PBEsol run on tetragonal GaAl4Sb5 (space group I-4m2, #119) finished: elastic constant C13 = 39.91 GPa, elastic constant C33 = 80.38 GPa, elastic constant C44 = 37.12 GPa, Poisson's ratio (Hill average) = 0.269, Vickers hardness (empirical estimate) = 4.421 GPa, longitudinal speed of sound in a polycrystal = 4.548 km/s